Calculated properties

KLiSb2Se4 (space group Cmcm); r²SCAN+rVV10; Li quadrupolar coupling constant C_Q (absolute value): 0.090 MHz; highest zero-field quadrupole resonance frequency of the Li nuclei: 0.052 MHz; EFG V_zz (Sb): 1.75 ×10²¹ V/m²; Sb quadrupolar asymmetry parameter η_Q: 0.46; Sb quadrupolar coupling constant C_Q (absolute value): 22.9 MHz; highest zero-field quadrupole resonance frequency of the Sb nuclei: 6.62 MHz
LaOS (space group Cmce); r2SCAN; O quadrupolar coupling constant C_Q (absolute value): 0.524 MHz; highest zero-field quadrupole resonance frequency of the O nuclei: 0.151 MHz; EFG V_zz (S): 25.8 ×10²¹ V/m²; S quadrupolar asymmetry parameter η_Q: 0.02; S quadrupolar coupling constant C_Q (absolute value): 43.2 MHz; highest zero-field quadrupole resonance frequency of the S nuclei: 21.6 MHz
Ca2VF8 (space group C2/m); r²SCAN+U; V quadrupolar coupling constant C_Q (absolute value): 5.87 MHz; highest zero-field quadrupole resonance frequency of the V nuclei: 1.25 MHz
La2CoRh3As4 (space group P-4m2); r2SCAN; Co quadrupolar coupling constant C_Q (absolute value): 20.8 MHz; highest zero-field quadrupole resonance frequency of the Co nuclei: 4.46 MHz
Na4In3GaO8 (space group #166); r2SCAN; Ga quadrupolar coupling constant C_Q (absolute value): 7.27 MHz; highest zero-field quadrupole resonance frequency of the Ga nuclei: 3.64 MHz
ZrV6Sn6 (space group #191); r2SCAN; V quadrupolar coupling constant C_Q (absolute value): 7.00 MHz; highest zero-field quadrupole resonance frequency of the V nuclei: 1.44 MHz
Y3PdCu2 (space group #123); r2SCAN; Cu quadrupolar coupling constant C_Q (absolute value): 3.19 MHz; highest zero-field quadrupole resonance frequency of the Cu nuclei: 1.60 MHz
Ti3NbAl2 (space group P-3m1); r2SCAN; Al quadrupolar coupling constant C_Q (absolute value): 2.51 MHz; highest zero-field quadrupole resonance frequency of the Al nuclei: 0.752 MHz
MgGeWO6 (space group #163); r2SCAN; O quadrupolar coupling constant C_Q (absolute value): 2.72 MHz; highest zero-field quadrupole resonance frequency of the O nuclei: 0.740 MHz
La3GdZr4O14 (space group #166); r2SCAN; Gd quadrupolar coupling constant C_Q (absolute value): 869 MHz; highest zero-field quadrupole resonance frequency of the Gd nuclei: 435 MHz
LaTa4Ge2 (space group #65); r2SCAN; Ge quadrupolar coupling constant C_Q (absolute value): 41.1 MHz; highest zero-field quadrupole resonance frequency of the Ge nuclei: 6.83 MHz
InRuF6 (space group #148); r2SCAN; Ru quadrupolar coupling constant C_Q (absolute value): 229 MHz; highest zero-field quadrupole resonance frequency of the Ru nuclei: 68.6 MHz; EFG V_zz (F): 14.3 ×10²¹ V/m²; F quadrupolar asymmetry parameter η_Q: 0.23